Simulation summary

C₂HgN₂Se₂ (space group P2₁/c)
functional: DFT-LDA
electron effective mass: 1.00 electron masses